According to HSE06+D3(BJ), a nanosheet of GaInSe₃ in Cmc2₁, orthorhombic (2 layers) has a CBM effective mass of 0.19 m_e.